DFT results

## HfO₂ on the In-terminated (001) face of InP, Hf atom (bonded to 7 O at 2.07 to 2.34 Å; 3.8 Å into the amorphous HfO2 from the interface) in a stack
r2SCAN ΔSCF on HSE06 geometries results
remark: atoms' shifts narrowly missed their lab check; one small model of the interface; the frozen core made Hf's shifts 21% too large in test molecules
Hf 4f BE shift (reference: mean peak position inside the amorphous HfO₂ film): 0.38 eV

## gas-phase dissociative ionization e⁻ + InMe2(SH) → InMe2 + SH⁺ + 2 e⁻
CCSD(T)//ωB97X-D3(BJ) results
remark: not checked against measurements
0 K thermochemical limit for the reaction: 13.76 eV

## freestanding ZrO₂ membrane with (111) faces and 5 cation layers, derived from the polar oIII polymorph (Pca2_1), polar along c, each face carrying 3 H₂O per 46 Å² surface cell
r2SCAN+rVV10 results
remark: not checked against measurements
avg. O bond length (O CN = 3, negative polar face): 2.12 Å
⟨q_Bader⟩ of O bound to 3 cations at the P− face: -1.32 e
avg. O bond length (O CN = 4, negative polar face): 2.20 Å
⟨q_Bader⟩ of O bound to 4 cations at the P− face: -1.35 e
mean M–(μ_1-OH) distance on the P− side: 2.10 Å
average QTAIM charge of OH with 1 cation neighbor at the surface with negative polarization charge: -0.68 e

## parallel bilayer of MgCl2 on H-MoTe2 in AbA BcA stacking, stacking notation starts at the bottom, capitals mark anions, common in-plane lattice imposed on the layers
rev-vdW-DF2 results
remark: not checked against measurements
valence band edge referenced to the upper vacuum level: -4.957 eV
conduction band edge with respect to the vacuum level above the slab: -3.888 eV

## otherwise clean Ge(001)-2×1 with one As atom as the first atom's dimer partner, reaction Cl* + H* → HCl(g) (recombinative desorption) at neighbouring atoms of two dimers in one row (Ge-Cl and Ge-H), 2.56 nm² simulation cell
r2SCAN+rVV10 results
remark: not checked against measurements
reaction energy including product desorption: 2.05 eV

## F/Si(100) at a coverage of 13.5 atoms/nm² (starting from the clean p(2×2) buckled-dimer surface), one impact of a neutral 25 eV Ar atom, incident along the normal, on a line that passes 0.72 Å from F 1.0 Å above the top and 1.81 Å from Si 0.2 Å below the top, slab at 0 K
r2SCAN molecular dynamics results
remark: one trajectory, not a mean
end-of-run kinetic energy of the non-escaping atoms at t = 336 fs: 6.93 eV
increase in potential energy at the end of the 336 fs run: 11.96 eV
dissipated energy E_diss from damping that mimics the surrounding solid (end of run, 336 fs): 5.30 eV

## clean copper (111) surface, reaction Mo(MeCp)(CO)2(NO) → C8H6MoNO3* + H* (by C-H scission; Mo(MeCp)(CO)2(NO) = dicarbonyl(methylcyclopentadienyl)(nitrosyl)molybdenum), 0.88 nm² periodic slab model
r2SCAN+rVV10 results
remark: not checked against measurements
reaction energy to the adsorbed products, relative to the separated reactants: -0.81 eV

## Te-doped Si₃Ge (P-4m2, 1.5×10²¹ cm⁻³, 12.5% of Ge sites substituted), long-range-ordered alloy, regularly spaced neutral dopants, constrained to the pristine r2SCAN cell, no SO coupling
r2SCAN results
remark: the same calculation in HSE06 missed its lab check; the Fermi level is uncertain; the sampled k-points may miss some valleys
EF − E_VBM: 1.080 eV

## an adlayer of atomic Si on Si-terminated TiSi(210) (axes b < c < a), 0.97 nm² cell
optB88-vdW//rev-vdW-DF2 results
remark: not checked against measurements; lies above a mixture of thinner and denser layers in rev-vdW-DF2
mean formation energy per adsorbate at 4.1 per nm², against SiH₄(g) and H₂(g): -0.10 eV
mean formation energy per adsorbate at 6.2 per nm², against SiH₄(g) and H₂(g): -0.06 eV
mean formation energy per adsorbate at 8.2 per nm², against SiH₄(g) and H₂(g): -0.05 eV
mean formation energy per adsorbate at 10.3 per nm², against SiH₄(g) and H₂(g): -0.11 eV
mean formation energy per adsorbate at 12.3 per nm², against SiH₄(g) and H₂(g): -0.11 eV

## V_O defect in the interface region of a-SiO₂ on a-InGaZnO₄, 3.0 Å from interface 2 in a-SiO₂, coordinated by 2 Si
r2SCAN results
remark: one site in one model; shallow levels aren't counted
charge state stable throughout the band gap of amorphous InGaZnO₄: 2 e

## an As dangling bond (backed by one As, one Ga and one In) with added F near the interface of Al2O3 on As-terminated In0.5Ga0.5As(001), 1.3 Å into the In0.5Ga0.5As from interface 2, the lower As-terminated (001) face of In0.5Ga0.5As against Al2O3
HISS results
remark: one site in one model; the site was built around H, so may be tight; a lower structure may be missing; a nearby site is lower; a lower state of another sort isn't counted; not checked against measurements
Eb(F) at constant q = 0 (vs. free F atom, Eb > 0 means bound): 3.97 eV

## gas-phase dissociation Zr(vinyl)Cl3 → ZrCl3 + C2H3
r2SCAN-D4//ωB97X-D3(BJ) results
remark: not checked against measurements
BDE(0 K): 3.22 eV

## Sc-doped polar orthorhombic HfO₂ (Pca2₁) with Sc on 18.8% of cation sites and charge-compensating vacancies on 4.69% of O sites, no applied stress, random alloy modelled by one Hf₂₆Sc₆O₆₁ SQS, single-domain, axis convention: 1 the longest axis, 3 parallel to P on the fluorite-referenced branch
HSE06 results
remark: not checked against measurements; the polar phase is strongly distorted; a more distorted form of the stress-free polar phase is lower; functionals disagree widely
piezo coefficient d33: 1.5 pm/V
effective thin-film piezoelectric constant d33,f, clamped in plane, along c: 0.60 pm/V

## tetragonal (P42/nmc) phase of HfO₂ doped with Ca on 6.25% of cation sites, with 3.12% of the O sites vacant for charge compensation, lattice-matched to the polar phase's (001) plane under +2% biaxial strain, own minimum-energy orientation, cation disorder from a single Hf₃₀Ca₂O₆₂ SQS
PBEsol results
remark: not checked against measurements; the tetragonal cell is distorted, and is tetragonal only on average
mean electronic dielectric constant: 4.96

## BeO (P63mc), I2 stacking fault on (0001), under 3% tensile strain along the plane's normal, counting the work against that constant stress
LDA on r2SCAN geometries results
−eΔφ across the fault, going toward the cation face (φ = electrostatic potential): -0.200 eV

## bare Mo(110), reaction Mo(C6H6)2 → C12H11Mo* + H* (by C-H scission) at a full inhibitor layer of bis(dimethylamino)dimethylsilane (bound by SiMe2(NMe2)2 → SiC6H17N2* + ½ H2; 2.0 per nm²), less one molecule per cell,, 1.54 nm² cell
r2SCAN+rVV10 results
remark: not checked against measurements; a structure isn't fully relaxed; an unconfirmed saddle; its electronic state is in doubt; the inhibitors move aside, over an unknown barrier
ΔETS (vs. separated reactants): -2.81 eV
transition-state energy difference between the inhibited and uninhibited surfaces (inhibited − uninhibited, each at its best site): 0.55 eV